Calculated properties

Task: estimate the LDA (VWN) result for Pt4SiGe in Imma.
Answer: density of states within about 0.4 eV of the Fermi energy 0.249 states/eV per atom

Q: What does MGGAC give for trigonal Al6N4PAs in #156 (lattice fixed to that of Ga6N4PAs)?
A: The density of states within about 0.4 eV of the Fermi energy is 0.042 states/eV per atom.

Task: estimate the WC result for tetragonal W2Ti2Ge3Si5 in #99.
Answer: density of states within about 0.4 eV of the Fermi energy 0.352 states/eV per atom

Q: What does DFT-PBEsol give for Fe3GaZn2 in P6/mmm (remark: not the ground state)?
A: The density of states within about 0.4 eV of the Fermi energy is 1.024 states/eV per atom, the modulus of rigidity (Hill average) is 27.73 GPa, the E_Hill is 76.14 GPa, the elastic stiffness coefficient c11 is 140.4 GPa, the elastic stiffness coefficient c12 is 118.5 GPa and the elastic stiffness coefficient c13 is 42.51 GPa.

Q: What does hybrid DFT (HSE06) give for orthorhombic Ta4NbMo2 in #65?
A: The density of states within about 0.4 eV of the Fermi energy is 0.658 states/eV per atom, the modulus of rigidity (Hill average) is 48.84 GPa, the E_Hill is 136.3 GPa, the ΔH_mix relative to Ta4Nb3 (P6/mmm) and Ta4Mo3 (P6/mmm) is -9.083 meV atom⁻¹, the Hill-averaged Poisson ratio is 0.395 and the longitudinal sound velocity v_l (polycrystalline) is 4.565 km s⁻¹.

Q: What does r2SCAN+rVV10 give for tetragonal Ti2V2NiZn in #119?
A: The density of states within about 0.4 eV of the Fermi energy is 1.047 states/eV per atom.

Task: estimate the hybrid DFT (HSE06) result for monoclinic SrCu2Al in #12 (remark: doubtful: the k-mesh, or the interpolation on it, may be too coarse).
Answer: density of states within about 0.4 eV of the Fermi energy 0.447 states/eV per atom

Q: What does DFT (r2SCAN) give for hexagonal Ba2CuAu in #194?
A: The density of states within about 0.4 eV of the Fermi energy is 0.743 states/eV per atom, the max. Γ phonon freq. (computed cell) is 133.5 1/cm and the ΔH_mix relative to BaCu (P63/mmc) and BaAu (P63/mmc) is -44.28 meV atom⁻¹.